## N_i in bcc Mo at the asymmetric Σ75 GB (3 -4 0)/(2 -11 10), 52.2°, site ranked 1 of 147 from the most stable by a learned potential, 0.67 solute atoms per nm²
PBEsol results
remark: not checked against measurements
segregation energy relative to the most stable bulk Mo site (negative = bound): -2.12 eV